DFT results

indium gallium arsenide In3GaAs4 (P-4m2), neutral As vacancy (V_{As}) (site 4 of 5), 32-atom cell / DFT (r2SCAN) / mean radial shift ⟨Δr⟩ of the defect's first neighbours (negative if inward): -0.183 Å / maximum displacement of a host atom from its unrelaxed position: 0.970 Å
Ti-Sn compound Ti5Sn3 (P63/mcm), Ti-site Pb (Pb_{Ti}) (8-fold site), 1 in 20 / r2SCAN+rVV10+SOC / density of states N(E) averaged over approximately EF ± 0.4 eV: 0.856 states/eV per atom
VHfS2Se2 (Cm), 2D slab, 2 layers / rVV10 / density of states N(E) averaged over approximately EF ± 0.2 eV: 0.435 states/eV per atom / near-EF spin polarization: 81.66 % / largest on-site spin moment: 1.177 μB
Sc5SiS4 (I4/m) / DFT (r2SCAN) / mean atomic volume: 18.3 Å³/atom
Fe2Cs2TeI7 (P1), far pair / WC (remark: not the ground state; doubtful: it includes the strain energy of another functional's geometry) / defect pairing energy (negative when pairing is favourable): 0.010 eV
RbLiHgF6 (P312), neutral Hg interstitial, 27-atom cell / optB88-vdW / density of states N(E) averaged over approximately EF ± 0.4 eV: 0.432 states/eV per atom
Al2Ga3N2As3 (R3m) / DFT-PBEsol / lattice parameter a: 3.654 Å / c-axis length: 45.75 Å / mass per unit volume: 4.857 g/cm^3 / ⟨dNN⟩: 2.170 Å / shortest nearest-neighbor distance: 1.940 Å
Zn4CsP2As (P4/mmm), neutral As vacancy (V_{As}), 32-atom cell, from the pure elements / hybrid DFT (HSE06) (remark: doubtful: it includes the strain energy of another functional's geometry) / formation energy E_f: 2.14 eV